DFT results

When SrBe3O4 (P-62c) is calculated with r2SCAN, the K0 is 148 GPa.
We ran r2SCAN on ScTaW2C4 (P63mc) and found that its K0 is 313 GPa.
When La2YThN4 (Imma) is calculated with r2SCAN, the K0 is 152 GPa.
When TiVGaGeC (Pnma) is calculated with r2SCAN, the K0 is 152 GPa.
We ran r2SCAN+rVV10 on La8CuTe7 (Fm-3m) and found that its K0 is 58 GPa.
We ran r2SCAN on TbY3Al8 (R3m) and found that its K0 is 86 GPa.
When MnSn2 (I4/mcm) is calculated with r2SCAN, the K0 is 56 GPa.
We ran r2SCAN on Sc2Co3Ga (P-3m1) and found that its K0 is 111 GPa.